Within DFT-PBEsol, Ni₂TiHf₂ (Immm) is found to have a lowest optical phonon at the zone centre (negative if imaginary) of 59.89 cm⁻¹. GaPd₂Sr (P6₃/mmc) was studied in SevenNet-l3i5 (machine-learned potential), where its lowest optical phonon at the zone centre (negative if imaginary) equals 36.68 cm⁻¹. AgCo₂Ir (R-3m) was studied in PET-OMat-S (machine-learned potential), where its lowest optical phonon at the zone centre (negative if imaginary) equals 35.92 cm⁻¹. Within PET-OMat-S+D3(BJ) (machine-learned potential), AuK₅Cl₄ (C2/m) is found to have a lowest optical phonon at the zone centre (negative if imaginary) of 38.97 cm⁻¹. Y8Al (I4/mmm) was studied in DFT-PBEsol, where its lowest optical phonon at the zone centre (negative if imaginary) equals 78.16 cm⁻¹. Within DFT-PBEsol, Zn₄PdHf (P4/mmm) is found to have a lowest optical phonon at the zone centre (negative if imaginary) of 77.77 cm⁻¹. Within MACE-MPA-0 (machine-learned potential), ZnCd₂MgO₄ (C2/m) is found to have a lowest optical phonon at the zone centre (negative if imaginary) of 93.03 cm⁻¹. Within DFT-PBEsol, Al₅Ni₃Ru₂ (Cmmm) is found to have a lowest optical phonon at the zone centre (negative if imaginary) of 95.53 cm⁻¹. Mo₃WNb (I4mm) was studied in DFT-PBEsol, where its lowest optical phonon at the zone centre (negative if imaginary) equals 114.8 cm⁻¹. Ru₃WTi₄ (P4/mmm) was studied in PET-MAD-S 1.6 (machine-learned potential), where its lowest optical phonon at the zone centre (negative if imaginary) equals 70.50 cm⁻¹. AlCuCoTa (P4mm) was studied in MACE-MPA-0 (machine-learned potential), where its lowest optical phonon at the zone centre (negative if imaginary) equals 94.63 cm⁻¹. BaPd2Ag4 (I4/mmm) was studied in DFT-PBEsol, where its lowest optical phonon at the zone centre (negative if imaginary) equals 65.78 cm⁻¹. AlSr₂O₄ (I4/mmm) was studied in DFT-PBEsol, where its lowest optical phonon at the zone centre (negative if imaginary) equals 123.5 cm⁻¹. Sn₄TiS₉Se (Cm) was studied in PET-OMat-S+D3(BJ) (machine-learned potential), where its lowest optical phonon at the zone centre (negative if imaginary) equals -57.94 cm⁻¹. In2GaAs2Sb (P-3m1) was studied in DFT-PBEsol, where its lowest optical phonon at the zone centre (negative if imaginary) equals 56.91 cm⁻¹. Within DFT-PBEsol, ZnNiRhV (P4mm) is found to have a lowest optical phonon at the zone centre (negative if imaginary) of 133.1 cm⁻¹. CoPt4Pd (P4/mmm) was studied in PET-OMat-S (machine-learned potential), where its lowest optical phonon at the zone centre (negative if imaginary) equals 55.03 cm⁻¹. Within MACE-MPA-0+D3(BJ) (machine-learned potential), ZnCd₃S₂Te₂ (P3m1) is found to have a lowest optical phonon at the zone centre (negative if imaginary) of 21.66 cm⁻¹. Zr₃HfN₂ (Amm2) was studied in MACE-MPA-0 (machine-learned potential), where its lowest optical phonon at the zone centre (negative if imaginary) equals 31.40 cm⁻¹. InBN₂ (I-42d) was studied in DFT-PBEsol, where its lowest optical phonon at the zone centre (negative if imaginary) equals 180.1 cm⁻¹. Pd₃Fe (I4/mmm) was studied in PET-OMat-S (machine-learned potential), where its lowest optical phonon at the zone centre (negative if imaginary) equals 128.1 cm⁻¹. AlTi₂HfN (Cmcm) was studied in DFT-PBEsol, where its lowest optical phonon at the zone centre (negative if imaginary) equals 101.8 cm⁻¹. Mn3Pd7 (C2/m) was studied in MACE-MPA-0 (machine-learned potential) (remark: not the ground state), where its lowest optical phonon at the zone centre (negative if imaginary) equals 64.58 cm⁻¹. Within PET-OMAD-S (machine-learned potential), LaAg3Zn2 (P63/mmc) is found to have a lowest optical phonon at the zone centre (negative if imaginary) of 36.79 cm⁻¹. In₃RhIr₂Mg₃ (P-62m) was studied in SevenNet-0 (machine-learned potential), where its lowest optical phonon at the zone centre (negative if imaginary) equals 41.79 cm⁻¹. RhTa₅ (P4/mmm) was studied in PET-OMAD-S (machine-learned potential), where its lowest optical phonon at the zone centre (negative if imaginary) equals 65.67 cm⁻¹. AlZn₃Ca (I4mm) was studied in PET-MAD-S 1.6 (machine-learned potential), where its lowest optical phonon at the zone centre (negative if imaginary) equals 61.07 cm⁻¹. Within PET-OMAD-S (machine-learned potential), Ge₅Si₃C₂ (Imm2) is found to have a lowest optical phonon at the zone centre (negative if imaginary) of 54.84 cm⁻¹. Hf3RuCu2 (P4/mmm) was studied in PET-OMAD-S (machine-learned potential), where its lowest optical phonon at the zone centre (negative if imaginary) equals 65.59 cm⁻¹. Within PET-MAD-S 1.6 (machine-learned potential), Ca2TeCl2 (P-3m1) is found to have a lowest optical phonon at the zone centre (negative if imaginary) of 109.4 cm⁻¹. Ba3IrO7 (P4/mbm) was studied in DFT-PBEsol, where its lowest optical phonon at the zone centre (negative if imaginary) equals -62.76 cm⁻¹. Fe2GeO5 (Cmcm) was studied in SevenNet-l3i5 (machine-learned potential), where its lowest optical phonon at the zone centre (negative if imaginary) equals 104.8 cm⁻¹.